[PET-MAD-S 1.6 (machine-learned potential)] Nb2TiMoS8 in Pm (remark: doubtful: the cell and its end members may not have kept one structure): alloy formation enthalpy from the Pmn21 parent compounds NbTiS₄ and NbMoS₄ = 13.93 meV atom⁻¹